Computed values

Task: estimate the r²SCAN result for a (001) surface slab of YScSb2 (about 8 Å thick ({110} on the underlying cubic axes)).
Answer: work function 3.95 eV

Task: estimate the mBEEF result for the (110) surface plane of Pd2AgSb (Fm-3m) (6.8 Å film).
Answer: work function 4.75 eV

Q: What does optPBE-vdW give for the (10-10) surface plane of La3Pt2In3 (P-62m) (6.7 Å film)?
A: The work function is 3.20 eV.

Q: What does HSE06 give for the (101) surface plane of Al4Si (I4/m) (13.5 Å film)?
A: The work function is 4.19 eV.

Task: estimate the HSE12 result for the (10-10) surface plane of Mg2Ga (R32) (7.7 Å film).
Answer: work function 3.38 eV

Task: estimate the r²SCAN result for the (10-10) surface of BaNi3 (P63/mmc) (10.6 Å film).
Answer: work function 3.06 eV

Task: estimate the LDA result for the (110) surface plane of W4Mo5 (I4/mmm) (20.0 Å film).
Answer: work function 4.88 eV

Task: estimate the HSE06 result for a (100) surface slab of SrInN (about 10 Å thick (on the ordered crystal's own axes), with Ag for the outermost In) (remark: doubtful: the run may have ended in a false, metastable or unconverged electronic or spin state).
Answer: work function 3.18 eV

Task: estimate the PBEsol result for the (10-10) surface plane of BaSr (P-3m1) (14.7 Å film).
Answer: work function 2.46 eV

Task: estimate the r2SCAN+SOC result for the (0001) surface of La2Pd6P (R-3m) (22.6 Å film).
Answer: work function 4.14 eV

Q: What does HSE06 give for the (11-20) surface plane of TiNbMo (P3m1) (11.2 Å film)?
A: The work function is 4.57 eV.

Task: estimate the HSE03 result for the (101) surface plane of Pd5Cu4 (I4/mmm) (13.4 Å film).
Answer: work function 4.88 eV